Computed values

DD-PBE0 run on amorphous indium zinc oxide (In:Zn = 1:5 in atomic ratio) with interstitial hydrogen, averaged over sites (remark: a learned potential made the glass; leaves out levels buried in the valence band, so may be too shallow) finished: filled Kohn-Sham level of H relative to the conduction band minimum (charge -1) = -2.34 eV
r2SCAN run on substitutional H on an O site in amorphous gallium zinc oxide (Ga/Zn = 1/2) (remark: a learned potential made the glass; not checked against measurements; the RPA puts such levels lower in energy; some of its traps are shallow in r2SCAN, and may ionise in a larger cell) finished: standard deviation over sites of the transition level (+1/-1) = 0.20 eV, standard deviation over sites of the transition level (+1/-1, after any downhill hop at each charge) = 0.28 eV
HSE06 on r2SCAN geometries run on amorphous InGaZnO4, O atom (bonded to 1 In, 1 Ga and 2 Zn; 3.15 Å from the defect) at an O vacancy (charge 0; the missing O was bonded to 1 In, 1 Ga and 1 Zn; nearest metals In at 1.4 Å, Ga at 1.6 Å, Zn at 2.3 Å, Zn at 2.8 Å and Zn at 3.0 Å) (remark: such values missed their lab check; a learned potential made the glass; the sign means little, as η is near 1) finished: quadrupole coupling C_Q of ¹⁷O = -4.17 MHz
rev-vdW-DF2//r2SCAN+rVV10 run on methylated amorphous SiO2 (a model of SiOCH), with 2.8 Si-CH3 and 1.4 OH per nm², reaction RuCpEt(CO)2 → Ru(C5H5)Et(CO)* + CO (RuCpEt(CO)2 = dicarbonyl(cyclopentadienyl)(ethyl)ruthenium) at a full inhibitor layer of bis(dimethylamino)dimethylsilane (bound by SiMe2(NMe2)2 + H* → SiC4H12N* + C2H7N; 0.7 per nm²), 1.45 nm² cell (remark: not checked against measurements; from a constrained structure, not a true saddle; one patch of a glass that a learned potential made; the slab may have a lower form) finished: transition-state energy (relative to the separated reactants) = 2.46 eV, activation barrier (from the adsorbed state) = 3.06 eV, shift of the transition-state energy by the inhibitor (inhibited less uninhibited surface, each at its best site) = 1.07 eV
r2SCAN run on Al substituting for Ni at the Σ9 (221)[1-10] symmetric tilt grain boundary in CsCl-type NiAl, on an Ni site 2.7 Å from the boundary plane, one antisite atom per 0.74 nm² (remark: not checked against measurements) finished: segregation energy from a substitutional site in bulk NiAl (negative if bound) = -0.65 eV
RPBE ΔSCF on r2SCAN+rVV10 geometries run on clean RuAl(110), surface Ru atom (bonded to 6 Al and 4 Ru, and to 2 Cl of the adsorbate; 0.2 Å above the adsorbate-free surface's top heavy atom) beside reacted InCl3 (split into ClIn (on Ru) and 2 × Cl (on Al and Ru)), 1.00 nm⁻² coverage (remark: its lab check passed, but had no case like this; its calibration, in a metal, may not carry over; other products may be lower) finished: core-level Ru 3d5/2 binding energy (from the Fermi level, calibrated to one measured line) = 278.89 eV
ωB97M-V/C-PCM//B3LYP-D4 with no outer waters and a literature proton hydration energy run on loss of H⁺ from [Pt(OH)5(H2O)]⁻ to give [Pt(OH)6]²⁻ in aqueous solution (remark: the same calculation in ωB97M-V/SMD missed its lab check) finished: pKa at 25 °C = 10.5
transition-state theory on optB88-vdW//r2SCAN+rVV10 run on bare TiN(100), reaction Mo(C6H6)2 → C12H11Mo* + H* (by C-H scission, with the H going to the surface's N), 1.16 nm² cell, gas at 10 Pa (remark: r2SCAN+rVV10 missed its lab check on sticking probabilities; with estimated vibrations) finished: log10 of the rate constant of the reaction from the adsorbed state in s⁻¹ (250 °C) = 2.1
PBEsol on r2SCAN geometries run on tetragonal N2TaTi (No. 141), lithium interstitial defect, ordered phase of the alloy (remark: not checked against measurements) finished: solution energy (against bulk Li) = 4.08 eV
ωB97X-D3(BJ) run on gaseous ZnEt(SiMe3), name: ethyl(trimethylsilyl)zinc finished: Zn-C distance (center to ligand) = 1.969 Å, Zn-Si distance = 2.375 Å, C-Zn-Si angle = 179 degrees
r2SCAN run on beta-silicon nitride (No. 176), gallium at the silicon position, global-minimum configuration found for each charge state (remark: the supercell may bias an open shell's anisotropy; not checked against measurements) finished: slope of the formation energy with tensile biaxial strain in the (001) plane (charge 0) = -207 meV/%, slope of the formation energy with tensile strain under uniaxial stress along [100] (charge 0, minimum over orientations) = -75 meV/%, slope of the formation energy with tensile strain under uniaxial stress along [100] (charge 0, maximum over orientations) = -34 meV/%
r2SCAN+rVV10 run on hexagonal wurtzite GaN with a cation-site Zn fraction of 4.17% and an anion-site O fraction of 4.17%, stress-free, single Ga46Zn2N46O2 special quasirandom structure, collective polarization reversal through the hexagonal-BN-like intermediate finished: volume per cation site (at the transition state) = 22.24 Å³, c/a ratio (at the transition state) = 1.424, calculated band gap (at the transition state) = 1.8 eV